Compound & Symmetry & Case & Method & Remark & Result \\
\hline
amorphous indium zinc oxide with an atomic In:Zn ratio of 5:1 & - & In atom (bonded to 5 O and 1 H; to 5 O without the defect; 1.98 Å from the defect) at an O vacancy with one H 4.1 Å away (charge +1; as H on metal; the missing O was bonded to 4 In; the metals nearest to the vacant site are In at 2.2 Å, In at 2.3 Å, In at 2.5 Å, In at 2.7 Å and Zn at 2.9 Å) & LAK on r2SCAN geometries & such values missed their lab check, which had only other elements; a learned potential made the glass; the sign means little, as η is near 1 & ¹¹⁵In nuclear quadrupole coupling constant (C_Q) 225 MHz \\
4H-SiC & - & complex of an interstitial oxygen atom and a magnesium-on-silicon substitution (O_{i}–Mg_{Si}), in its lowest form at each charge & HSE & not checked against measurements & change in defect formation energy at -1.5% volumetric strain under hydrostatic deformation, charge state -1, Fermi level at the VBM 366 meV; change in defect formation energy at +1.5% volumetric strain under hydrostatic deformation, charge state -1, Fermi level at the VBM -359 meV; ΔE_form (-2% biaxial strain, (001) plane, q = -1, E_F at VBM) 584 meV; ΔE_form (+2% biaxial strain, (001) plane, q = -1, E_F at VBM) -810 meV; change in defect formation energy at -1% strain under uniaxial stress along [100] for charge state -1, most favorable orientation, Fermi level at the VBM 32 meV; change in defect formation energy at +1% strain under uniaxial stress along [100] for charge state -1, most favorable orientation, Fermi level at the VBM -196 meV \\
isolated Re adatom on a 1T-HfS2 monolayer & - & - & HSE06+D3(BJ)//r2SCAN+rVV10 & the same calculation in r2SCAN+rVV10 missed its lab check on metal adatoms & E_ads (vs. isolated atom, negative = bound) -3.542 eV \\
α-quartz SiO2(10-10) with 7.6 vicinal silanol groups per nm² & - & reaction O-H* + InMe3 → O-InMe2* + CH4 (first ligand exchange), 1.31 nm² cell & ωB97M-V//r2SCAN+rVV10 with a CCSD(T) cluster correction & not checked against measurements & pre-reaction adsorption energy, negative when bound -0.79 eV; E(separated products) − E(separated reactants) -2.10 eV; pre-desorption reaction energy, from separated reactants to adsorbed products -2.29 eV; energy cost of desorbing the gaseous product from the surface 0.19 eV \\
ordered In0.25Al0.75As & P-43m, No. 215 & interstitial magnesium atom (Mg_{i}), an ordered alloy & DD-RSH-CAM & a lower state may be missing; the guest may have taken a host atom's site; this method missed its lab check & transition level ε(0/2+) measured from the VBM 1.72 eV; transition level ε(0/2+) measured down from the CBM 0.53 eV \\
initially bare Si0.5Ge0.5(100), with buckled dimers (p(2×2)), after adsorbing 1.6 Cl per nm² & - & removal of one surface atom as SiCl(g), 1.23 nm² cell & HSE06//r2SCAN+rVV10 & not checked against measurements; an upper bound; one random arrangement of the alloy & energy cost of removal at the easiest site found, with any ligands abstracted from the surface 4.77 eV \\
net deposition reaction 5TiCl4(g) + 13SiH3CH3(g) = Ti5Si3(s) + 10SiCl2(g) + 13H2(g) + 13CH4(g) & - & - & ωB97M(2) with measured sublimation enthalpies and rev-vdW-DF2's formation energy of the solid & the same calculation in ωB97M-V missed its lab check & ΔH(298 K) of reaction 10.92 eV \\
one boron atom introduced into the amorphous Al60Ti40 structure & - & in one cell, at the most stable site, with nearby atoms Al 2.19, Al 2.22, Al 2.25, Al 2.32, Ti 2.35, Ti 2.41, Ti 2.44, Ti 2.64 Å away, without zero-point energy & RPBE on rescaled r2SCAN geometries & not checked against measurements; a learned potential made the glass & solution energy at the most stable site per atom, relative to α-rhombohedral B -0.83 eV \\
rutile SnO2 & - & lanthanum-on-tin substitution (LaSn), charge -1, no free-carrier scattering, 1e20 defects/cm³ & r2SCAN + T-matrix and Boltzmann transport & this method missed its lab check on dopants that give free carriers; the defect's scattering is probably a little low & average inverse relaxation time for phonon-defect scattering at 1.5 THz 7.0 ns⁻¹; average inverse relaxation time for phonon-defect scattering at 2 THz 23 ns⁻¹; average inverse relaxation time for phonon-defect scattering at 3 THz 90 ns⁻¹; average inverse relaxation time for phonon-defect scattering at 4 THz 87 ns⁻¹; average inverse relaxation time for phonon-defect scattering at 6 THz 130 ns⁻¹; average inverse relaxation time for phonon-defect scattering at 8 THz 110 ns⁻¹ \\
a-InGaZnO (In:Ga:Zn = 2:3:1) & - & O atom (bonded to 1 In and 2 Ga; 2.96 Å from the defect) at an O vacancy holding two H (charge +2; as one H on metal and a hydroxyl; the missing O was bonded to 1 In and 2 Ga; nearest metals Ga at 1.9 Å, In at 1.9 Å, Ga at 3.1 Å, Ga at 3.2 Å and Ga at 3.6 Å) & r²SCAN & such values missed their lab check; a learned potential made the glass; includes a lasting rearrangement of the glass & ¹⁷O NMR quadrupolar coupling parameter C_Q 5.73 MHz; quadrupolar asymmetry parameter η_Q 0.16 \\
rutile GeO2 & P42/mnm, No. 136 & iron-on-germanium substitution (FeGe), charge -1, spin 5/2, about D2h symmetry, nucleus: O with 2 Ge at 1.84 to 1.85 Å and 1 Fe at 1.96 Å, 1.96 Å from the atom with the most spin, mean of 4 alike & DD-PBE0 on HSE06 geometries & - & ¹⁷O A_iso -13.3 MHz; uniaxial hyperfine constant b of the oxygen-17 nucleus (A∥ = a + 2b) -2.54 MHz; N↑ − N↓ in the atom's Voronoi cell 0.108 electrons \\
(V_O + H) near the interface of polar-oriented GaN with overlying SiO2 & - & 1.4 Å into the amorphous SiO2 from interface 2, the N face, (000-1), of GaN against SiO2 & HISS & one site in one model; one charge is only metastable; the passivant doesn't stay bonded at the defect; the same calculation in HSE06 missed its lab check & defect transition level (+1/0) above E_V of GaN 4.77 eV \\
amorphous In-Ga oxide (In:Ga = 1:5) & - & In atom (bonded to 6 O; 3.98 Å from the defect) at an O vacancy with two H 4.0 and 5.8 Å away (charge +2; as one H on metal and a hydroxyl; the missing O was bonded to 3 Ga; the metals nearest to the vacant site are Ga at 2.1 Å, Ga at 2.2 Å, Ga at 2.6 Å, Ga at 2.8 Å and Ga at 3.0 Å) & r²SCAN & such values missed their lab check, which had only other elements; a learned potential made the glass; includes a lasting rearrangement of the glass; the sign means little, as η is near 1 & ¹¹⁵In nuclear quadrupole coupling constant (C_Q) -163 MHz; quadrupolar asymmetry parameter η_Q 0.90 \\
zinc-blende AlAs & - & complex of an interstitial hydrogen atom and an interstitial hydrogen atom (H_{i}–H_{i}), charge 0, nearly D2d symmetry, local vibrational mode: the 2nd highest of 3, mainly a rattling of the whole H2 molecule, 2-fold degenerate & r²SCAN & - & harmonic vibrational frequency 702 cm⁻¹; harmonic frequency calculated in the 64-atom host supercell with one k-point 706 cm⁻¹; harmonic wavenumber with deuterium substituted for both of the defect's hydrogen atoms 501 cm⁻¹ \\
amorphous In-Ga oxide (In:Ga = 1:2) & - & Ga atom (neighbours O at 1.82, 1.89 and 1.89 Å; H at 1.58 Å; nearest metal In at 2.87 Å; 1.58 Å from the defect) at an O vacancy holding one H (charge 0; as H on metal; the missing O was bonded to 1 In and 2 Ga; nearest metals Ga at 1.8 Å, Ga at 1.9 Å, In at 2.5 Å, In at 3.3 Å and Ga at 3.4 Å) & LAK on r2SCAN geometries & a learned potential made the glass; this form is never the stable one in HSE06 & s-projected atomic spin population (PAW sphere) 0.035 electrons; p spin population ρ_p inside the atom's PAW sphere 0.037 electrons; d contribution to the atomic spin moment inside the PAW sphere 0.002 electrons \\
amorphous gallium zinc oxide with an atomic Ga:Zn ratio of 5:1 & - & Ga atom (bonded to 6 O; to 5 O without the defect; 2.31 Å from the defect) at interstitial H (charge +1; as a hydroxyl; nearest metals Ga at 2.3 Å, Zn at 2.3 Å, Ga at 2.6 Å, Ga at 2.7 Å and Ga at 2.8 Å) & LAK on r2SCAN geometries & such values missed their lab check; a learned potential made the glass; includes a lasting rearrangement of the glass & NQCC C_Q for Ga-71 17.0 MHz \\
amorphous gallium zinc oxide with an atomic Ga:Zn ratio of 2:1 & - & O atom (neighbours Zn at 1.90 Å (which has 4 O), Zn at 1.92 Å (4 O), Zn at 2.02 Å (5 O), Zn at 2.16 Å (5 O); 3.2 Å from the defect) at interstitial H (charge -1; as H on metal; nearest metals Zn at 1.7 Å, Ga at 1.7 Å, Ga at 3.2 Å, Ga at 3.3 Å and Ga at 3.4 Å) & LAK ΔSCF on r2SCAN geometries & not checked against measurements; a learned potential made the glass; usually not the lowest form at this charge; includes a lasting rearrangement of the glass; without the cell's charged background, about 0.2 eV higher per unit of positive charge & O 1s core-level binding energy shift relative to the O average in the defect-free film -0.62 eV \\
aqueous conversion of [Zr(C3H2O4)(OH)(H2O)4]⁺ (distorted pentagonal bipyramidal, singlet, ligand bound by 2 carboxyl O) to [Zr(C3H2O4)(OH)(H2O)5]⁺ (dodecahedral, singlet, ligand bound by 2 carboxyl O) & - & balanced by liquid water; ligand, in any protonation state: malonate & LC-ωPBE-D3(BJ)/SMD//B3LYP-D4 with no outer waters & not checked against measurements & standard Gibbs energy change at 25 °C 23.0 kJ/mol \\
reaction MoH2Cp2* → MoHCp2* + H* on Mo(110) precovered with 6.8 O per nm² & - & 1.75 nm² cell & r2SCAN+rVV10//rev-vdW-DF2 & the same calculation in rev-vdW-DF2 missed its lab check on clean surfaces' barriers; an adsorbate's ring lies on the surface, and has nearly left its metal & E_a from the adsorbed reactant 0.13 eV \\
bare AlN(10-10) & - & N atom (in C4H12N2Sn; bonded to 2 C and Sn, and to Al of the surface) of reacted Sn(NMe2)4 (split into C4H12N2Sn (on Al and N), C2H6N (on Al and N) and C2H6N (on Al)), coverage 0.59 per nm² & PBEsol ΔSCF on r2SCAN+rVV10 geometries & its lab check passed, but had no case like this; other products may be lower & binding energy E_b of the nitrogen 1s level with respect to the vacuum level of the surface without adsorbates (calibrated to one measured line) 402.99 eV; N 1s binding energy shift relative to the substrate peak 1.63 eV \\
shorted capacitor of tetragonal (P4mm) PbZr0.5Ti0.5O3 (001) between Ru(0001) electrodes & - & 11 cation planes thick, ending in (Zr,Ti)O2, ordered alloy, hcp Ru strained to fit the film, abrupt single-domain model & HSE06 band edges on the r2SCAN+rVV10 line-up & this method missed its lab check & n-type SBH (polarization away from the interface) 1.22 eV; φ_Bn at the interface where P points from the film into the electrode 0.92 eV; Φ_p (P pointing away from the interface) 2.33 eV; φ_Bp at the interface where P points from the film into the electrode 2.62 eV \\
gas-phase oxidative addition Ru(CH3)Cp(CO) + H2O → RuH(CH3)Cp(OH)(CO) & - & - & ωB97M-V//ωB97X-D3(BJ) & this method missed its lab check on activation energies & enthalpy of the singlet transition state relative to the separated reactants at 298 K 45.1 kJ/mol \\
amorphous indium gallium oxide with an atomic In:Ga ratio of 2:1 & - & O atom (bonded to 1 In and 2 Ga; 3.28 Å from the defect) at interstitial H (charge -1; as H on metal; nearest metals In at 1.9 Å, In at 2.3 Å, Ga at 3.0 Å, Ga at 3.1 Å and In at 3.2 Å) & r²SCAN & not checked against measurements; a learned potential made the glass; usually not the lowest form at this charge; without the cell's charged background, about 0.2 eV higher per unit of positive charge; with the core hole its sign may differ & initial-state O 1s core-level shift (CLS) from the mean O binding energy in the defect-free film 0.29 eV; defect-induced initial-state shift in the O 1s binding energy of the same atom 0.00 eV \\
a-InGaZnO (In:Ga:Zn = 1:1:2) & - & 13 O atoms (those within 4 Å of the defect) at an O vacancy (charge +2; the missing O was bonded to 1 Ga and 2 Zn; nearest metals Zn at 2.4 Å, Zn at 2.5 Å, Ga at 3.0 Å, Zn at 3.1 Å and Ga at 3.3 Å) & r²SCAN & not checked against measurements; a learned potential made the glass; without the cell's charged background, about 0.2 eV higher per unit of positive charge & average defect-induced change in the initial-state O 1s binding energy of the same atoms 0.20 eV \\
α-Al2O3 & R-3c, No. 167 & complex of an interstitial hydrogen atom and a lanthanum-on-aluminum substitution (H_{i}–La_{Al}), charge 0, spin 1/2, about C1 symmetry, nucleus: O with 3 Al at 1.82 to 1.94 Å, 1 H at 1.97 Å and 1 La at 2.15 Å, 1.97 Å from the atom with the most spin & r2SCAN on HSE06 geometries & this charge is never the stable one & ¹⁷O quadrupole coupling constant 3.68 MHz; N↑ − N↓ in the atom's Voronoi cell 0.049 electrons \\
Te-site-doped 2H-MoTe2 (P63/mmc) with an atomic ratio F/(Te + F) of 2.08% (5.4×10²⁰ cm⁻³) & - & bulk layered crystal, periodic array of neutral dopants, at the undoped r2SCAN+rVV10 lattice, site symmetry m, no spin-orbit coupling & TASK on r2SCAN+rVV10 geometries & not checked against measurements; another form is close in energy, and other methods may prefer it & host-core-aligned shift of the valence band maximum (VBM) with doping 0.000 eV; band-unfolding weight of the VBM state 97 %; fluorine character of the valence band edge 0.2 %; exchange splitting of the valence band maximum (minority minus majority spin) 0.020 eV \\
monoclinic ZrO2 & P21/c, No. 14 & complex of an yttrium-on-zirconium substitution and a fluorine-on-oxygen substitution (YZr–FO), charge 0, on the O site with 3 Zr at 2.05 to 2.16 Å, atom: O with 2 Zr at 2.00 to 2.11 Å and 1 Y at 2.16 Å, 2.2 Å from the defect & r2SCAN ΔSCF & such values missed their lab check & oxygen 1s core-electron binding energy minus its value at the same site in the defect-free lattice -0.19 eV; O 1s binding energy minus its site-averaged value in the defect-free lattice -0.41 eV; O 1s BE shift due to initial-state effects, relative to the same lattice site in the pristine bulk -0.27 eV; final-state contribution to the O 1s core-level shift relative to the same site in the perfect crystal 0.08 eV \\
baddeleyite-type HfO2 & - & complex of an oxygen vacancy defect and an oxygen vacancy defect (VO–VO), on the O site with 4 Hf neighbours at a mean 2.20 Å and the O site with 3 Hf neighbours at a mean 2.08 Å, net spin 1 μB at charge +1 and 0 μB at charge 0 & HSE & such values missed their lab check & 0 K emission peak width (FWHM) for capture of a CBM electron by the +1 charge state 0.43 eV \\
clean GaN(10-10) slab & - & F atom (bonded to Mo; F-Mo 1.85 Å) of intact adsorbed MoF6, coverage 1.01 per nm² & r2SCAN ΔSCF on r2SCAN+rVV10 geometries & not checked against measurements; less sure, as electrons probably drifted into a level that the hole pulls down & F 1s XPS chemical shift referenced to the F atom bonded to Mo in the free MoF6 molecule -4.03 eV; final-state contribution to the F 1s core-level shift relative to F bonded to Mo in gas-phase MoF6 -2.10 eV \\
reaction of Pt(CH3)2(CO)2 with N2H4 to form Pt(NH2NH)(CH3)(CO)2 and CH4 in the gas phase & - & - & CCSD(T)//ωB97X-D3(BJ) & the same calculation in ωB97M-V missed its lab check on activation energies; its basis overbinds saddles with such heavy atoms, so the barrier is probably too low & enthalpy of the singlet transition state relative to the separated reactants at 298 K 172.7 kJ/mol \\
gas-phase ligand exchange between NbI5 and SiCl4 to form NbClI4 and SiCl3I & - & - & transition-state theory with Eckart tunneling on PBE0-D3(BJ)//ωB97X-D3(BJ) & not checked against measurements & log10(k_∞/cm³ molecule⁻¹ s⁻¹) at 100 °C -28.0; log10(k_∞/cm³ molecule⁻¹ s⁻¹) at 200 °C -25.4; log10(k_∞/cm³ molecule⁻¹ s⁻¹) at 300 °C -23.7; log10(k_∞/cm³ molecule⁻¹ s⁻¹) at 400 °C -22.4 \\
otherwise H-passivated Ge(001)-2×1 surface & - & reaction SiH2Cl2(g) → SiH2Cl* + Cl* (dissociative adsorption; SiH2Cl goes to the Ge atom and Cl to the Ga atom) at the two atoms of one dimer (bare Ge and bare Ga), 2.56 nm² cell & transition-state theory on rev-vdW-DF2//r2SCAN+rVV10 & r2SCAN+rVV10 missed its lab check on barriers & log10(rate/s⁻¹) per free site from the gas at 1 Torr, 300 °C 0.1; log10(rate/s⁻¹) per free site from the gas at 1 Torr, 400 °C 0.3; log10(rate/s⁻¹) per free site from the gas at 1 Torr, 500 °C 0.5; log10 of the rate constant in s⁻¹ from the adsorbed state at 300 °C 8.0; log10 of the rate constant in s⁻¹ from the adsorbed state at 400 °C 8.6; log10 of the rate constant in s⁻¹ from the adsorbed state at 500 °C 9.1 \\